Compound; Space group; Functional; Result
CsK₂CeI₆; R3; r2SCAN+U; saturation magnetisation μ_0M_s 0.022 T
Li3Ni2(CO3)4; P1; r2SCAN+U; average volume per atom 10.6 A^3/atom
K₂ZnO₂; Ibam; DFT-r2SCAN; "band gap pressure coefficient 90.5 meV/GPa; calculated hydrostatic deformation potential of the gap (dE_g/dlnV) -4.67 eV; calculated direct band gap deformation potential ∂E_g,dir/∂ln V -4.67 eV; B 51.6 GPa"
PdGe4; Ccce; DFT-r2SCAN; average volume per atom 17.9 A^3/atom
LaNi3CuZn; P2/m; DFT-r2SCAN; "unscreened free-electron (Drude) plasma energy 3.28 eV; lowest principal unscreened plasma frequency 2.68 eV; lowest bulk plasmon energy 12.88 eV; localized surface plasmon resonance quality factor −ε_1/ε_2 at 633 nm 0.42; solar absorptance α_s (opaque) 35 %; visible light transmittance of a 10 nm film 24 %"
TlMgPuO6; P42nm; DFT-r2SCAN; "electron DOS mass m_de 1.8 m_e; CB effective density of states at 300 K 5.8e+19 cm⁻³; energy separation to the next conduction band of the same spin 0.09 eV; effective mass (holes) 3.7 m_e; density of states effective mass of holes 4.1 m_e; 300 K effective density of valence-band states N_V 2.1e+20 cm⁻³"
Ca₃Ag(CO₃)₄; C2; DFT-r2SCAN; "ρλ along the worst axis 242 ×10⁻¹⁶ Ω m²; transport spin polarization P_t -100 %"
Ba₂InGe₃; Cm; DFT-r2SCAN; enthalpy of formation -0.59 eV/atom